| formula | space group | system | method | result |
|---|---|---|---|---|
| tetragonal Ca2AuAl7 | P4mm, No. 99 | - | PBEsol | electronic density of states near the Fermi level (within about 0.2 eV) 0.234 states/eV per atom; arithmetic mean of the Voigt and Reuss shear moduli 42.24 GPa; isotropic Young's modulus in the Voigt–Reuss–Hill (VRH) scheme 105.5 GPa; stiffness matrix element C11 106.3 GPa; stiffness matrix element C12 51.28 GPa; stiffness matrix element C13 41.54 GPa |
| tetragonal MoAg8 | I4/mmm, No. 139 | - | optB88-vdW | electronic density of states near the Fermi level (within about 0.2 eV) 0.524 states/eV per atom; spin polarization around the Fermi energy -16.97 %; maximum local spin moment 2.678 Bohr magnetons |
| orthorhombic Zr2Nb2CO3 | Cmmm, No. 65 | - | vdW-DF3-opt2 | electronic density of states near the Fermi level (within about 0.2 eV) 0.397 states/eV per atom |
| CaLaPdAu | Amm2 | on the lattice of CaLaPdCu | HSE06 | electronic density of states near the Fermi level (within about 0.2 eV) 0.509 states/eV per atom; Fermi-surface average of vF 4.921 10⁵ m/s |
| tetragonal Mo3Al2Cu3 | P-4m2, No. 115 | - | r2SCAN | electronic density of states near the Fermi level (within about 0.2 eV) 0.550 states/eV per atom |
| Pt3Cd | Cmmm | - | r2SCAN | electronic density of states near the Fermi level (within about 0.2 eV) 0.742 states/eV per atom; Fermi-surface average of vF 5.007 10⁵ m/s; direction-averaged Drude plasma frequency 6.704 eV; orientationally averaged ρλ figure of merit 6.948 10⁻¹⁶ Ω m² |
| monoclinic ordered Si0.5Ge0.375Sn0.125 | Cm, No. 8 | -2% biaxial strain in the (001) plane | WC | electronic density of states near the Fermi level (within about 0.2 eV) 0.053 states/eV per atom |
| trigonal Zr3Se4Te2 | P-3m1, No. 164 | - | rev-vdW-DF2 | electronic density of states near the Fermi level (within about 0.2 eV) 0.235 states/eV per atom |